Within MACE-MPA-0 (machine-learned potential), a neutral Si interstitial in GeSiCSn (P3m1, no. 156) (32-site supercell, all Δμ = 0 relative to the elemental phases) is found to have a ΔEf of 3.05 eV.

Within WC, the (100) surface plane of cotunnite-type BaH2 (t_film = 9.9 Å) (remark: doubtful: it includes the strain energy of another functional's geometry) is found to have a specific surface energy of 0.42 J/m^2.

Within DFT-PBEsol, Ga5AsSb4 (Cm) is found to have a lowest zone-center optical phonon frequency (negative if imaginary) of 47.96 cm^-1.

The (10-10) surface of LaNiZn (P-62m) (18.5 Å film) was studied in DFT-PBE (remark: doubtful: it includes the strain energy of another functional's geometry), where its specific surface energy equals 1.38 J/m^2.

Within HSE06@PBE, the (11-20) surface plane of Li3LaCSe (P3m1, no. 156) (t_film = 6.1 Å) is found to have a CBM depth below vacuum of 1.93 eV.

LiAgGa2Te4 (I-4, no. 82) was studied in DFT-r2SCAN, where its highest zone-center phonon frequency of the computed cell equals 316.4 cm^-1 and its energy of mixing ΔE_mix (reference states: AgGaTe2 and LiGaTe2, both in space group I-42d) equals -0.334 meV per atom.

Within DFT-PBEsol, LiCo2 (P63/mmc, no. 194) is found to have an electronic DOS in a window of about ±0.4 eV centered on the Fermi energy of 1.000 states/eV per atom, a spin polarisation near the Fermi level of -54.91 % and a maximum local spin moment of 1.633 μ_B.

Within PET-MAD-S 1.6 (machine-learned potential), Hf3Zr2Sn (Pmm2, no. 25) is found to have a formation enthalpy of -0.15 eV atom⁻¹.

Within DFT (LDA), In4Se3S (R3m) (remark: doubtful: it includes the strain energy of another functional's geometry) is found to have an energy of mixing ΔE_mix (reference states: InSe and InS, both in space group R3m) of 4.627 meV per atom.

Within DFT-PBEsol, the (110) surface plane of LaPtGe (I41md, no. 109) (t_film = 6.1 Å) is found to have a work function of 3.59 eV.

The (100) surface plane of TiSiO4 (Cmmm, no. 65) (t_film = 12.5 Å) was studied in DFT-PBE, where its calculated energy band gap equals 1.25 eV.

Experimentally, AlN (wurtzite, P63mc) has an electron affinity of 1.9 eV (298 K). Within DFT-PBE, the (110) surface plane of AlN (F-43m, no. 216) (t_film = 9.3 Å) is found to have a CBM depth below vacuum of 3.03 eV.

A (001) film of NaTl (about 8 Å thick) was studied in LDA (VWN), where its electronic DOS in a window of about ±0.2 eV centered on the Fermi energy equals 0.670 states/eV per atom.

Substitutional Pb on the In site in LaPtIn (P-62m, no. 189) (with 11.1% lead) was studied in DFT-PBEsol, where its electronic DOS in a window of about ±0.4 eV centered on the Fermi energy equals 0.607 states/eV per atom.

The (100) surface plane of TiWO5 (Pmn21, no. 31) (t_film = 9.5 Å) was studied in revPBE, where its ionization energy equals 6.32 eV.

When undoped KTa0.5Nb0.5O3 (alloy) is measured, the band gap is 3.6 eV. Within DFT-HSE06, substitutional Cl on the O site (next to 2 Ta) in K2TaNbO6 (P4/mmm, no. 123) (with 8.33% chlorine) (remark: doubtful) is found to have a calculated largest energy gap near the Fermi level of 2.396 eV, a net spin magnetisation per cell of 0.249 μ_B and a maximum local spin moment of 0.140 μ_B.

Within PET-MAD-S 1.6 (machine-learned potential), the (10-10) surface plane of LiAgF2 (R-3m, no. 166) (t_film = 4.3 Å) is found to have a specific surface energy of 0.79 J/m^2.

InAl2P3 (P3m1, no. 156) was studied in GFN1-xTB (tight binding), where its V/N equals 23.1 Å3/atom.

Experimentally, the (10-10) surface of Ru (P63/mmc) has a work function of 4.6 eV (single crystal, (10-10) face, recommended from several methods). The (10-10) surface plane of Ru (t_film = 14.0 Å) was studied in DFT-PBEsol, where its work function equals 4.92 eV.

A neutral Al-on-In antisite in Sc3InAl2N6 (P4mm, no. 99) (48-site supercell, all Δμ = 0 relative to the elemental phases) was studied in DFT-r2SCAN, where its ΔEf equals -3.05 eV.

Within HSE06@PBE, the (010) surface plane of Si3Ge2Sn (Imm2, no. 44) (8.1 Å film with H-terminated surfaces) is found to have a calculated direct gap Eg,dir of 1.526 eV.

Within r2SCAN+rVV10, substitutional In on the Pt site (next to 2 S and 4 Se) in ordered PtS0.5Se1.5 (Pm, no. 6) (with 25% indium) is found to have an electronic DOS in a window of about ±0.4 eV centered on the Fermi energy of 0.239 states/eV per atom.

A neutral Si vacancy defect in orthorhombic tridymite (SiO2) (C2221, no. 20) (supercell size: 36 atoms) was studied in DFT-PBEsol, where its net spin magnetisation per cell equals 1.999 μ_B and its maximum local spin moment equals 0.704 μ_B.

Within DFT-r2SCAN, SrPd2As2 (I4/mmm, no. 139) is found to have an electronic DOS in a window of about ±0.4 eV centered on the Fermi energy of 0.427 states/eV per atom.

Within PET-OMAD-S (machine-learned potential), Ta5SbAs3 (Cm) is found to have a formation enthalpy of -0.47 eV atom⁻¹.

Nb3C2 (P4/mbm, no. 127) was studied in SCAN (remark: doubtful: it includes the strain energy of another functional's geometry), where its formation enthalpy equals -0.26 eV atom⁻¹.

Within DFT-r2SCAN, Re substituting for Nb (site 2 of 3) in WNb3 (Pmmm) (under -0.8% of biaxial strain in the (100) plane ({110} on the underlying cubic axes), 1 in 24) is found to have an energy of substitution of -0.94 eV.

In4GaAs3Sb2 (Cm) was studied in DFT-PBE, where its average distance from In to its 4 nearest neighbors equals 2.745 Å and its average distance from Ga to its 4 nearest neighbors equals 2.638 Å.

The (100) surface plane of orthorhombic CaZrO3 (Pnma, no. 62) (t_film = 8.7 Å) was studied in DFT (LDA) (remark: doubtful: it includes the strain energy of another functional's geometry), where its specific surface energy equals 1.57 J/m^2.

The (001) surface of Cs2Se (Pnma) (16.0 Å film) was studied in DFT-r2SCAN, where its ionization energy equals 2.88 eV.

Within DFT (LDA), the (11-20) surface plane of Ti4InC2Sb (P-6m2, no. 187) (t_film = 6.4 Å) is found to have a work function of 3.99 eV.

The (100) surface plane of LaLuO3 (Pnma, no. 62) (t_film = 9.0 Å) was studied in PBE+D3(BJ) (remark: doubtful: it includes the strain energy of another functional's geometry), where its specific surface energy equals 1.35 J/m^2.